(001) MoCs$_2$S$_4$ surface (space group Pnma), outermost layer Cs, subsurface 2 S, from the bulk band edges
functional: r2SCAN+rVV10
CBM depth below vacuum: 3.24 eV

(100) Sc$_5$Cu$_5$O$_{13}$ surface (space group P1), outermost layer O, subsurface Sc, from the bulk band edges
functional: r2SCAN
CBM depth below vacuum: 6.13 eV

(110) Cr$_4$GaAgS$_8$ surface (space group F$\bar{4}$3m), outermost layer S (out of CrS), subsurface Cr (out of CrS), S, AgGaCr$_2$S$_4$, S and CrS, from the bulk band edges
functional: HSE06
CBM depth below vacuum: 4.44 eV

YPS$_4$ (space group I4$_1$/acd), Hf$_{Y}$ defect, site 8a at 0 0.25 0.38, in the growth that favours it most
functional: r2SCAN with HSE06 band edges
remark: further charges may be stable
formation energy ΔE$_f$ with the Fermi level at the center of the bandgap: 1.16 eV

ferroelectric NbLiO$_3$, As$_{Nb}$ defect
functional: r2SCAN with HSE06 band edges
number of unpaired spins in charge state +4: 0.00
number of unpaired spins in charge state +1: 1
number of unpaired spins in charge state 0: 0.00
number of unpaired spins in charge state -2: 0.00

YMg2Cu9 (space group P63/mmc), dilute Si solute
functional: r2SCAN
remark: it replaces Cu
dissolution enthalpy under solute-saturated conditions: 0.22 eV
solute-induced volume change: -0.2 Å³ per solute atom

ZnAl2GeN4 (space group I-42m), (101) surface, ending in half a plane of Zn over N
functional: r2SCAN
surface relaxation Δz of the outer Zn atoms (relative to the slab center, outward positive): -0.32 Å

Er3FeSi3 (space group C2/m), (20-1) surface, ending in Er over Er2Si
functional: r2SCAN
surface formation energy: 1.14 J/m2